Simulation summary

At the DFT-PBEsol level, La4Se3 in R-3m shows a volume of 30.0 Å³/atom.

At the optB88-vdW level, MoNbTi2O8 in C2/m, no. 12 (under 2 GPa) shows a density of states within about 0.4 eV of the Fermi level of 0.417 states/eV per atom, a spin polarisation near the Fermi level of 23.89 % and a largest spin moment on one atom of 1.282 μB.